DFT results

r²SCAN run on orthorhombic AmMgH4 (Cmc21) finished: mean Bader charge (Am) = 1.39 e, mean Bader charge (Mg) = 1.65 e, mean Bader charge (H) = -0.76 e
r²SCAN run on tetragonal LaRh2GaSb (P4/nmm) finished: nearest neighbours (Rh–Ga) = 2.51 Å, nearest neighbours (Rh–Sb) = 2.59 Å, nearest neighbours (La–Ga) = 3.34 Å
r²SCAN+rVV10 run on monoclinic NaBr·2H2O (P21/c) finished: mean Bader basin volume (Na) = 8.6 Å³, mean Bader basin volume (O) = 19.9 Å³, mean Bader basin volume (H) = 2.5 Å³, mean Bader basin volume (Br) = 41.3 Å³
r²SCAN run on rhombohedral LaNi2Cu (R-3m) finished: electrons per atom (filled shells, Cu 3d) = 9.7, band centre from the Fermi level (filled shells, Cu 3d) = -3.30 eV